Computed values

Formula; Space group; System; Theory; Remark; Density of states within about 0.2 eV of the Fermi energy [states/eV per atom]
La4RuNi3; Pmm2; on the lattice of La4RuAu3; HSE06; -; 0.636
F2 Pt1; P4₂/mnm; -; PBEsol+SOC; doubtful: a missing or small moment may come from starting with too little spin, or none; 0.621